[DFT-r2SCAN] tetragonal La2Ga2Al (space group P4/mbm, #127): ⟨V_Bader⟩(La) = 24.5 Å³, ⟨V_Bader⟩(Ga) = 25.9 Å³, ⟨V_Bader⟩(Al) = 25.2 Å³
[DFT-r2SCAN] orthorhombic Sc6RhCu2 (space group Immm, #71): ⟨V_Bader⟩(Sc) = 14.3 Å³, ⟨V_Bader⟩(Rh) = 36.7 Å³, ⟨V_Bader⟩(Cu) = 24.2 Å³
[r2SCAN+rVV10] InBrF2 (space group C2/m): ⟨V_Bader⟩(In) = 12.8 Å³, ⟨V_Bader⟩(Br) = 35.8 Å³, ⟨V_Bader⟩(F) = 16.6 Å³
[DFT-r2SCAN] monoclinic Sc5Zn (space group C2/m, #12): ⟨V_Bader⟩(Sc) = 20.2 Å³, ⟨V_Bader⟩(Zn) = 30.7 Å³
[DFT-r2SCAN] cubic YScMgAl (space group F-43m, #216): ⟨V_Bader⟩(Y) = 19.3 Å³, ⟨V_Bader⟩(Sc) = 15.1 Å³, ⟨V_Bader⟩(Mg) = 13.8 Å³, ⟨V_Bader⟩(Al) = 43.2 Å³
[r2SCAN+rVV10] triclinic KGaTe3 (space group P1, #1): ⟨V_Bader⟩(K) = 25.0 Å³, ⟨V_Bader⟩(Ga) = 17.2 Å³, ⟨V_Bader⟩(Te) = 47.6 Å³
[r2SCAN+U+rVV10] triclinic Sr3LaBi4Cu2O12 (space group P1, #1): ⟨V_Bader⟩(Sr) = 16.0 Å³, ⟨V_Bader⟩(La) = 18.2 Å³, ⟨V_Bader⟩(Bi) = 23.5 Å³, ⟨V_Bader⟩(Cu) = 8.7 Å³, ⟨V_Bader⟩(O) = 13.9 Å³
[DFT-r2SCAN] Ba2Zn6GaAl (space group C2/m): ⟨V_Bader⟩(Ba) = 29.0 Å³, ⟨V_Bader⟩(Zn) = 20.9 Å³, ⟨V_Bader⟩(Ga) = 24.6 Å³, ⟨V_Bader⟩(Al) = 19.6 Å³
[DFT-r2SCAN] tetragonal TbCo2B2 (space group I4/mmm, #139): ⟨V_Bader⟩(Tb) = 15.3 Å³, ⟨V_Bader⟩(Co) = 11.1 Å³, ⟨V_Bader⟩(B) = 10.7 Å³
[r2SCAN+rVV10] monoclinic Y6SiTe3S2 (space group C2/m, #12): ⟨V_Bader⟩(Y) = 16.4 Å³, ⟨V_Bader⟩(Si) = 34.0 Å³, ⟨V_Bader⟩(Te) = 39.1 Å³, ⟨V_Bader⟩(S) = 28.5 Å³
[r2SCAN+rVV10] rhombohedral LaInBr4 (space group R-3m, #166): ⟨V_Bader⟩(La) = 21.7 Å³, ⟨V_Bader⟩(In) = 29.9 Å³, ⟨V_Bader⟩(Br) = 36.8 Å³
[r2SCAN+U] monoclinic Ca2CoTiO6 (space group P2_1/c, #14): ⟨V_Bader⟩(Ca) = 11.0 Å³, ⟨V_Bader⟩(Co) = 6.6 Å³, ⟨V_Bader⟩(Ti) = 6.7 Å³, ⟨V_Bader⟩(O) = 11.7 Å³
[DFT-r2SCAN] orthorhombic Pt2GaAl3 (space group Pmc2_1, #26): ⟨V_Bader⟩(Pt) = 30.1 Å³, ⟨V_Bader⟩(Ga) = 14.1 Å³, ⟨V_Bader⟩(Al) = 6.3 Å³
[DFT-r2SCAN] tetragonal Ti5Fe4Au (space group P4/mmm, #123): ⟨V_Bader⟩(Ti) = 10.3 Å³, ⟨V_Bader⟩(Fe) = 17.0 Å³, ⟨V_Bader⟩(Au) = 22.6 Å³
[DFT-r2SCAN] tetragonal LaCuP2 (space group P4/nmm, #129): ⟨V_Bader⟩(La) = 20.5 Å³, ⟨V_Bader⟩(Cu) = 12.0 Å³, ⟨V_Bader⟩(P) = 21.7 Å³
[DFT-r2SCAN] monoclinic SrZn11Al (space group C2/m, #12): ⟨V_Bader⟩(Sr) = 17.8 Å³, ⟨V_Bader⟩(Zn) = 16.2 Å³, ⟨V_Bader⟩(Al) = 12.3 Å³
[DFT-r2SCAN] tetragonal BaRhIrGa2 (space group I-4m2, #119): ⟨V_Bader⟩(Ba) = 24.6 Å³, ⟨V_Bader⟩(Rh) = 20.7 Å³, ⟨V_Bader⟩(Ir) = 23.9 Å³, ⟨V_Bader⟩(Ga) = 17.1 Å³
[DFT-r2SCAN] MgPtO2 (space group Cmmm): ⟨V_Bader⟩(Mg) = 4.6 Å³, ⟨V_Bader⟩(Pt) = 16.2 Å³, ⟨V_Bader⟩(O) = 12.0 Å³
[DFT-r2SCAN] tetragonal Y2Sc6O (space group I4/mmm, #139): ⟨V_Bader⟩(Y) = 27.1 Å³, ⟨V_Bader⟩(Sc) = 24.6 Å³, ⟨V_Bader⟩(O) = 12.7 Å³
[DFT-r2SCAN] rhombohedral YZr2Zn9 (space group R-3m, #166): ⟨V_Bader⟩(Y) = 16.4 Å³, ⟨V_Bader⟩(Zr) = 16.9 Å³, ⟨V_Bader⟩(Zn) = 16.4 Å³
[DFT-r2SCAN] cubic YScRhCu (space group F-43m, #216): ⟨V_Bader⟩(Y) = 14.7 Å³, ⟨V_Bader⟩(Sc) = 11.6 Å³, ⟨V_Bader⟩(Rh) = 27.5 Å³, ⟨V_Bader⟩(Cu) = 20.6 Å³
[r2SCAN+U] triclinic KMn2O4 (space group P-1, #2): ⟨V_Bader⟩(K) = 18.6 Å³, ⟨V_Bader⟩(Mn) = 7.5 Å³, ⟨V_Bader⟩(O) = 13.9 Å³
[DFT-r2SCAN] monoclinic Sc4PTe2S (space group P2/m, #10): ⟨V_Bader⟩(Sc) = 11.6 Å³, ⟨V_Bader⟩(P) = 28.5 Å³, ⟨V_Bader⟩(Te) = 35.9 Å³, ⟨V_Bader⟩(S) = 26.4 Å³
[DFT-r2SCAN] monoclinic KPrPdO3 (space group C2/m, #12): ⟨V_Bader⟩(K) = 18.7 Å³, ⟨V_Bader⟩(Pr) = 17.2 Å³, ⟨V_Bader⟩(Pd) = 17.3 Å³, ⟨V_Bader⟩(O) = 13.9 Å³